Q: What does r2SCAN+U give for orthorhombic CaV4O10 (Pmm2, no. 25)?
A: The electron effective mass for density of states calculations is 7.9 m_e, the 300 K effective density of conduction-band states NC is 5.6e+20 cm⁻³, the energy of the next same-spin conduction band above the lowest conduction band is 0.42 eV, the mh is 10 m_e, the valence band DOS mass is 8.9 m_e and the effective DOS Nv (T = 300 K) is 6.7e+20 cm⁻³.

Q: What does DFT (r2SCAN) give for monoclinic Ba5SrAu3 (P2/m, no. 10)?
A: The plasma frequency ωp is 1.97 eV, the Fermi-surface rms average of vF is 3.06 ×10⁵ m/s, the interconnect figure of merit ρλ is 42.3 ×10⁻¹⁶ Ω m², the ωp,min is 1.59 eV, the largest intraband plasma frequency is 2.24 eV and the product of bulk resistivity and mean free path (ρ0λ) along the optimal axis is 35.9 ×10⁻¹⁶ Ω m².

Q: What does DFT (r2SCAN) give for Sr2MgCu3As4 (P-4m2)?
A: The elastic tensor component C11 is 120 GPa, the elastic tensor component C12 is 55.2 GPa, the elastic tensor component C13 is 45.3 GPa, the elastic tensor component C33 is 127 GPa, the elastic tensor component C44 is 49.0 GPa and the elastic tensor component C66 is 28.8 GPa.

Task: estimate the DFT (r2SCAN) result for Np2Rh3Pt3 (Pmmm).
Answer: neptunium 6d density of states at the Fermi energy per eV per neptunium atom 0.25, neptunium 5f density of states at the Fermi energy per eV per neptunium atom 0.61, rhodium 4d density of states at the Fermi energy per eV per rhodium atom 1.25 and platinum 5d density of states at the Fermi energy per eV per platinum atom 0.68

Q: What does r2SCAN+rVV10 give for Rb2Sm2PaTe6 (C2/m)?
A: The volume is 40.8 Å³ per atom.

Q: What does DFT (r2SCAN) give for AuZr2S4 (Fd-3m)?
A: The lightness in the CIE L*a*b* color space is 67, the a* is 3, the colour coordinate b* is 0.00 and the chroma C* is 3.

Task: estimate the r2SCAN+rVV10 result for orthorhombic SrSn2Se4 (Cmcm, no. 63).
Answer: small-sphere absorption in water over the 400–700 nm range 7.5 μm²/μm³ and small-sphere absorption in water over the 700–1350 nm range 7.0 μm²/μm³

Q: What does DFT (r2SCAN) give for tetragonal TiTaNiPd (P4mm, no. 99)?
A: The small-sphere absorption in water over the 400–700 nm range is 12 μm²/μm³ and the small-sphere absorption in water over the 700–1350 nm range is 4.2 μm²/μm³.